We ran TASK on r2SCAN+rVV10 geometries on 2H-MoS2 (P63/mmc) with 6.25% of the S atoms replaced by Sb (2.3×10²¹ cm⁻³) (bulk layered crystal, periodic array of neutral dopants, at the undoped r2SCAN+rVV10 lattice, no spin-orbit coupling) (remark: not checked against measurements; its carriers are neither clearly free nor bound) and found that its VBM shift upon doping, with host-core alignment is 0.202 eV, its spectral weight PKm(k) of the valence band edge state is 91 %, its Sb-projected weight of the valence-band edge is 4.4 %, its VBM spin splitting (minority − majority) is 0.064 eV, its ΔE_CBM (doped minus undoped, host cores aligned) is -0.008 eV and its Bloch spectral weight of the CB edge is 88 %.